Computed values

Compound; Space group; Case; Method; Theoretical VBM–CBM gap [eV]
TiNbSi4; C2/m; +3% biaxial strain in the (001) plane; MS2; 0.00
trigonal FeMnCo2Ni8; #162; -; PBEsol; 0.00